Calculated properties

Q: What does HSE06 + SOC give for positive charge carriers (holes) in tetragonal BaSnF4?
A: The highest power factor over relaxation time (300 K) is 25 ×10¹⁰ W/(m K² s), the highest power factor over relaxation time (600 K) is 41 ×10¹⁰ W/(m K² s) and the highest power factor over relaxation time (900 K) is 46 ×10¹⁰ W/(m K² s).